Computed values

## gaseous WO2F
PBE0-D3(BJ) results
dipole moment: 2.22 D
HOMO energy: -8.05 eV
calculated HOMO-LUMO gap: 4.03 eV
zero-point energy: 20.7 kJ/mol
standard entropy at 298 K: 316 J/(mol K)

## isolated system of one neutral yttrium atom and one neutral molybdenum atom, lowest state found, positive when the dipole vector (− to +) points toward Mo
scalar-relativistic r²SCAN results
dipole moment (0.7 Å apart): 0.02 D
dipole moment (0.8 Å apart): -0.33 D
dipole moment (0.9 Å apart): -0.20 D
dipole moment (1 Å apart): 0.08 D
dipole moment (1.1 Å apart): 0.18 D
dipole moment (1.2 Å apart): 0.11 D

## gaseous Ta(vinyl)F4
PBE0-D3(BJ) results
dipole moment: 2.08 D
HOMO energy: -8.94 eV
calculated HOMO-LUMO gap: 6.51 eV
zero-point energy: 133.6 kJ/mol
standard entropy at 298 K: 398 J/(mol K)
harmonic wavenumber of the strongest infrared band: 651 cm-1

## gaseous InCl3(NCMe), NCMe: acetonitrile
PBE0-D3(BJ) results
dipole moment: 9.35 D
HOMO energy: -8.47 eV
calculated HOMO-LUMO gap: 7.02 eV
zero-point energy: 131.2 kJ/mol
standard entropy at 298 K: 451 J/(mol K)
harmonic wavenumber of the strongest infrared band: 374 cm-1

## isolated system of one neutral scandium atom and one neutral lanthanum atom, lowest state found, positive when the dipole vector (− to +) points toward La
scalar-relativistic r²SCAN results
dipole moment (1.3 Å apart): 0.22 D
dipole moment (1.4 Å apart): 0.98 D
dipole moment (1.5 Å apart): 1.04 D
dipole moment (1.6 Å apart): 0.91 D
dipole moment (1.8 Å apart): 0.93 D
dipole moment (2 Å apart): 0.50 D

## isolated system of one neutral vanadium atom and one neutral gallium atom, lowest state found, positive when the dipole vector (− to +) points toward Ga
scalar-relativistic r²SCAN results
dipole moment (2 Å apart): -1.57 D
dipole moment (2.2 Å apart): -1.84 D

## gaseous Mo(C5H5)(allyl)(CO)2, from the crystal with space group P21/c, 8 formula units per primitive cell, hypothetical packing copied from the Cr analogue, an ordered model of a disordered crystal
rev-vdW-DF2 results
dipole moment: 4.75 D
mean Mo-C bond length: 2.263 Å

## gaseous TaF3, name: tantalum trifluoride
ωB97M-V without VV10//ωB97X-D3(BJ) results
dipole moment: 0.00 D

## isolated system of one neutral nitrogen atom and one neutral mercury atom, lowest state found, positive when the dipole vector (− to +) points toward Hg
scalar-relativistic r²SCAN results
dipole moment (0.2 Å apart): 0.22 D
dipole moment (0.25 Å apart): 1.34 D
dipole moment (0.3 Å apart): 1.13 D
dipole moment (0.35 Å apart): 0.69 D
dipole moment (0.4 Å apart): 0.16 D
dipole moment (0.45 Å apart): -0.30 D

## gaseous Ru(NH2)2(tmm)(CO)2, tmm: trimethylenemethane
ωB97X-D3(BJ) results
remark: a species has a lower, rearranged form
dipole moment: 1.76 D

## gaseous Mo(SiMe3)F5
PBE0-D3(BJ) results
dipole moment: 4.31 D
HOMO energy: -7.70 eV
calculated HOMO-LUMO gap: 3.82 eV
zero-point energy: 324.6 kJ/mol
standard entropy at 298 K: 509 J/(mol K)
harmonic wavenumber of the strongest infrared band: 711 cm-1

## gaseous Ru(NMe2), name: (dimethylamido)ruthenium
ωB97M-V without VV10//ωB97X-D3(BJ) results
dipole moment: 1.29 D

## gaseous ZrF2(OH)2
PBE0-D3(BJ) results
dipole moment: 3.35 D
HOMO energy: -9.67 eV
calculated HOMO-LUMO gap: 9.04 eV
zero-point energy: 74.4 kJ/mol
standard entropy at 298 K: 373 J/(mol K)
harmonic wavenumber of the strongest infrared band: 4017 cm-1

## gaseous MoBr
PBE0-D3(BJ) results
dipole moment: 4.64 D
HOMO energy: -6.14 eV
calculated HOMO-LUMO gap: 3.43 eV
zero-point energy: 1.6 kJ/mol
standard entropy at 298 K: 270 J/(mol K)
harmonic wavenumber of the strongest infrared band: 265 cm-1

## an isolated pair of neutral Mg and Fe atoms, lowest electronic state found, positive if the Fe end is positive
scalar-relativistic r²SCAN results
dipole moment (1 Å apart): 3.27 D
dipole moment (1.1 Å apart): 3.10 D
dipole moment (1.2 Å apart): 1.82 D
dipole moment (1.3 Å apart): 0.44 D
dipole moment (1.4 Å apart): -0.04 D
dipole moment (1.5 Å apart): 0.13 D

## isolated system of one neutral zinc atom and one neutral mercury atom, lowest state found, positive when the dipole vector (− to +) points toward Hg
scalar-relativistic r²SCAN results
dipole moment (0.8 Å apart): -0.94 D
dipole moment (0.9 Å apart): -0.11 D
dipole moment (1 Å apart): 0.32 D
dipole moment (1.1 Å apart): -0.12 D
dipole moment (1.2 Å apart): -0.22 D
dipole moment (1.3 Å apart): -0.14 D